DFT results

Compound  Space group  System  Method  Remark  log10 of the vacancy-to-host-atom ratio at which half of the oxygen is trapped at 100 °C  log10 of the vacancy-to-host-atom ratio at which half of the oxygen is trapped at 400 °C  log10 of the vacancy-to-host-atom ratio at which half of the oxygen is trapped at 800 °C
IrAl  Pm-3m  O trapped at a vacancy of Al  r2SCAN meta-GGA  not checked against measurements; the real crystal is probably full of vacancies, unlike this ideal one  -8.4  -5.2  -3.7